DFT results

r2SCAN gives the (110) face of CoNiAl2 [P4/mmm] (slab thickness = 11.9 Å) an E_surf of 2.02 J m⁻². PBEsol predicts that the (110) face of Ti3Nb2N5 [I4/mmm] (slab thickness = 4.3 Å) has an E_surf of 1.45 J m⁻². PBEsol predicts that the (100) face of orthorhombic Ag3Sn (slab thickness = 4.8 Å) has an E_surf of 0.79 J m⁻². MS2 predicts that the (110) face of SnS2 [I-42d] (slab thickness = 7.8 Å) (remark: doubtful: it includes the strain energy of another functional's geometry) has an E_surf of 0.60 J m⁻². PBEsol predicts that the (010) surface of In3AuSn [Cm] (3.5 Å film) has an E_surf of 0.56 J m⁻². LDA gives the (110) face of B3 AlP (slab thickness = 5.8 Å) (remark: doubtful: it includes the strain energy of another functional's geometry) an E_surf of 1.14 J m⁻². AM05 gives the (110) face of LiAlH4 [P-43m] (slab thickness = 8.5 Å) (remark: doubtful: it includes the strain energy of another functional's geometry) an E_surf of 0.17 J m⁻². PET-MAD-S 1.6 (machine-learned potential) gives the (11-20) face of SnGeSeTe [R3m] (slab thickness = 8.5 Å) an E_surf of 0.28 J m⁻².